{"formula": "single S atom on free-standing 1L h-BN with a four-atom vacancy of one B plus its three first neighbours", "case": "at the transition state for passing through", "xc": "r2SCAN+rVV10", "remark": "bonds of the sheet break open", "calculated zone-center energy gap in a periodic sheet of 68 atoms [eV]": 3.74}